We ran SCAN on ordered In$_{0.5}$Ga$_{0.25}$Al$_{0.25}$Sb$_{0.75}$As$_{0.25}$ (P1) (remark: doubtful: it includes the strain energy of another functional's geometry) and found that its ΔH$_{mix}$ relative to In$_{3}$AlSb$_{3}$As (Cm) and Ga$_{3}$AlSb$_{3}$As (Cm) is 1.785 meV/atom.